DFT results

Crystal  Space group  Method  Atomic volume [Å3/atom]
RhAu  Fddd, No. 70  PET-OMat-S (machine-learned potential)  16.0